Ir7Sn in Fm-3m / GFN1-xTB (tight binding) / Voigt–Reuss–Hill shear modulus 131.1 GPa / Young's modulus E in the Hill approximation 329.9 GPa / single-crystal elastic constant C11 368.4 GPa / single-crystal elastic constant C12 157.2 GPa / single-crystal elastic constant C44 151.5 GPa / VRH Poisson's ratio 0.258
CoCuAs in F-43m / WC / enthalpy of formation 0.06 eV atom⁻¹
B7NP6 in I-4m2, under biaxial strain of +1.5% in the (001) plane / SevenNet-0 (machine-learned potential) / strain-induced change in total energy 3.026 meV per atom / mean in-plane normal stress in the tension-positive convention 2.985 GPa
In2Ga2SnO8 in C2/m / DFT (r2SCAN) / CBM effective mass 0.24 m_0